Calculated properties

crystal  symmetry  case  functional  V/N [Å3/atom]
Pd3AgSn2Sb6  R-3  -  MACE-MPA-0 (machine-learned potential)  24.5
AlSn2TaO6  Fm-3m  -  SevenNet-0 (machine-learned potential)  12.2
ZrSeTe  I212121  +1% uniaxial strain along [010]  DFT (r2SCAN)  38.2
Na4UO5  I4/m  -  DFT-PBEsol  13.1
Ge3Ga2Se3Te3  R3m  -  rev-vdW-DF2  24.9
Sn4N2TeSe  P-6m2  -  PET-MAD-S 1.6 (machine-learned potential)  20.8
Ga6P3AsSb2  P3m1  -  DFT (r2SCAN)  23.4
Ba2Mg2AgAu3Zn2  C2  -  MACE-MPA-0 (machine-learned potential)  24.6